Formula  Case  Functional  Remark  Shortest axis of the pseudocubic unit cell [Å]  Intermediate pseudo-cubic cell parameter [Å]  Length of the longest pseudocubic cell edge [Å]
antipolar orthorhombic (Pbca) ZrO2 with Ga on 6.25% of the cation sites and Nb on 6.25% of the cation sites  stress-free, one quasi-random Zr28Ga2Nb2O64 cell  r2SCAN+rVV10  not checked against measurements  5.003  5.062  5.232